Formula	Symmetry	Method	Remark	Magnetic moment per atom [μ_B/atom]
Cu8Ni4Y	I4/mmm	DFT-r2SCAN	-	0.00
GeNbO4	I41/amd	DFT-r2SCAN	-	0.00
Nb3O24Sc11	P1	r2SCAN+rVV10	-	0.00
Al5As3S3	Pmm2	r2SCAN+rVV10	-	0.00
I6Mg2V	C2/m	r2SCAN+U+rVV10	the magnetic order is undecided	0.33
Np	Pnma	DFT-r2SCAN	-	0.00
AsIn3SSe2	Cm	r2SCAN+rVV10	-	0.00
GaLuO3	P63cm	DFT-r2SCAN	-	0.00
BaW2O4(AsO4)2	P21/c	DFT-r2SCAN	-	0.00
Ge3NdRh	I4mm	DFT-r2SCAN	4f moments left out	0.00
AgAlO2	Pna21	DFT-r2SCAN	-	0.00
AsFSrZn	P4/nmm	DFT-r2SCAN	-	0.00
P4S5	P21	r2SCAN+rVV10	-	0.00
CsF6LaPb	I4mm	PBE0	-	0.00
MoCuZn2	P4/mmm	DFT-r2SCAN	-	0.00
Co2Ge	Pnma	DFT-r2SCAN	-	0.57
GeS4Zn2	I-4	DFT-HSE06	-	0.00
AuSZr3	Cmcm	DFT-r2SCAN	-	0.00
InRh2Te	P21/c	DFT-r2SCAN	-	0.00
LiNb2O5	P1	DFT-HSE06	-	0.00
Hg2O4Pb	Pbam	DFT-r2SCAN	-	0.00
Cs2F6Pa	Cmcm	r2SCAN+rVV10	-	0.00
Hf4N5Sc	R-3m	DFT-r2SCAN	-	0.00
Sc2TeY	Cmcm	r2SCAN+rVV10	the magnetic order is undecided	0.23
C2NY6	C2/m	DFT-r2SCAN	-	0.10
BaPdS2	Cmcm	DFT-HSE06	-	0.00
CTiV2	P4/nmm	DFT-r2SCAN	-	0.00
Co5FeGa2	I4/mmm	DFT-r2SCAN	-	1.36
Bi2Ca	Cmcm	r2SCAN+rVV10	-	0.00
Ni4ZnZr	F-43m	DFT-r2SCAN	-	0.00
BO6Sc3	Cmc21	DFT-HSE06	-	0.00
BaPtSrZn	R3m	DFT-r2SCAN	-	0.00